Crystal	Symmetry	Method	Remark	Bulk elastic modulus [GPa]
SnGe2N4	P21/m	DFT (r2SCAN)	-	171
rhombohedral Cu5Ni2	#166	PET-OMat-S (machine-learned potential)	-	161
orthorhombic Ta3Ge2Si4	#21	PET-OMat-S (machine-learned potential)	-	170
Fe3Co2Ni	P4/mmm	EAM (force field)	-	166
tetragonal Zn2SO	#115	DFT-PBE	-	93
orthorhombic AgAu2Pt3	#38	EAM (force field)	-	207
SnGeS2Se2	C2/m	PET-MAD-S 1.6+D3(BJ) (machine-learned potential)	-	38
triclinic SnHfSe3S	#1	MACE-MPA-0 (machine-learned potential)	doubtful: it relaxed to a cell whose proportions differ from the given one's by over 8%	39
monoclinic AuPtAg	#15	PET-OMat-S (machine-learned potential)	-	146
rhombohedral Bi2AgNaO6	#146	PW91	-	71
rhombohedral CuAgBr2	#160	DFT-PBE	-	33
orthorhombic TaScB4	#47	MACE-MPA-0 (machine-learned potential)	-	259
orthorhombic GeSiO4	#47	DFT-PBEsol	-	261
trigonal Sn5SiC6	#157	DFT (r2SCAN)	-	150
cubic Sn7Ge	#215	DFT-PBE	-	38
MgCdZn2O4	R3m	MACE-MPA-0 (machine-learned potential)	-	107